DFT results

At the vdW-DF-cx level, SnPtRhSc (I-4m2) (+3% biaxial strain parallel to (110)) shows a density of states within about 0.2 eV of the Fermi level of 0.506 states/eV per atom and a mean Fermi velocity of 2.620 10⁵ m/s.
According to BEEF-vdW, RhUSb (F-43m) has an elastic Debye temperature of 212.6 K.
According to DFT-PBEsol, B11 TiAg (P4/nmm) (+0.8% uniaxial strain along [110]) (remark: doubtful) has a mean Fermi velocity of 3.744 10⁵ m/s.
According to HSE06+D3(BJ), AgC4N3 (Ima2) (under an applied pressure of 4 GPa) has a calculated smallest direct gap of 4.575 eV.
According to DFT (r2SCAN), Ag3Co5 (Pmm2) has a net moment of 1.19 μB/atom.
At the PET-OMAD-S+D3(BJ) (machine-learned potential) level, SnAl4SiTe2 (I-4) ((001)-plane biaxial strain: +2%, cell clamped out of plane) shows an energy relative to the unstrained cell of 7.507 meV/atom and a mean in-plane stress, positive in tension of 2.128 GPa.
At the DFT (r2SCAN) level, Pd8Si2Bi (C2/m) shows a lattice constant a of 15.12 Å, a lattice constant b of 3.836 Å, a lattice constant c of 6.382 Å, a density of 10.74 g/cm³, a mean distance to the nearest neighbour of 2.459 Å and a β of the conventional cell of 111.2 °.
At the PET-OMat-S (machine-learned potential) level, a nanosheet of TaSSe shows a lowest optical phonon at the zone centre (negative if imaginary) of 156.5 cm⁻¹.